compound & case & theory & remark & result \\
\hline
A-La$_{2}$O$_{3}$ & vacancy-assisted diffusion of substitutional calcium on lanthanum sites, path: the lowest for long-range travel within one plane, charge -4 & r2SCAN & the pair may not be bound; a rival form or path lies close; not checked against measurements & energy barrier to migration with the cell volume changed hydrostatically by -1.5% 1.845 eV; energy barrier to migration with the cell volume changed hydrostatically by +1.5% 1.630 eV; diffusion barrier at -2% equibiaxial strain in the (001) plane 1.913 eV; diffusion barrier at +2% equibiaxial strain in the (001) plane 1.553 eV; migration energy at -1% strain under uniaxial stress along [100], most favorable orientation 1.614 eV; migration energy at +1% strain under uniaxial stress along [100], most favorable orientation 1.648 eV \\
amorphous Ga$_{2}$O$_{3}$ & Ga atom (bonded to 4 O; 2.54 Å from the defect) at interstitial H (charge -1; as a hydroxyl; nearest metals Ga at 2.4 Å, Ga at 2.4 Å, Ga at 2.5 Å, Ga at 3.0 Å and Ga at 3.2 Å) & HSE06 on r²SCAN geometries & such values missed their lab check; a learned potential made the glass; metals trap two of the electrons & ⁷¹Ga NMR quadrupolar coupling parameter C_Q 18.2 MHz \\
added Co atom in a-Hf$_{2}$Si$_{2}$O$_{5}$N$_{2}$ & charge 0, mean over cells & r2SCAN & a learned potential made the glass & Bader charge of Co in the initial state of the migration 0.25 e; net spin moment at the initial site of the migration path 1 μB; d$_{min}$(Co–X), X = any atom, migration initial state 1.93 Å; host strain energy at the start of the migration path 1.92 eV \\
SnSSe-on-ZrS$_{2}$ bilayer, with the SnSSe layer ordered S-Sn-Se upward, going from AbC AcB to AbC BaC stacking by sliding & sites lettered from the bottom, anions in capitals, strained to a common lattice & r²SCAN+rVV10 & not checked against measurements & lattice constant 3.706 Å; biaxial strain in the ZrS$_{2}$ layer 0.79 %; biaxial mismatch strain in the SnSSe (S-Sn-Se from the bottom) layer -0.81 %; absolute value of the vacuum potential step across an isolated SnSSe layer held at this lattice 0.303 V; electrostatic potential step change (top − bottom, in vacuum) -49.1 mV; switchable vertical polarization in 2D (half the absolute difference in areal dipole density between the two states) 0.217 pC/m \\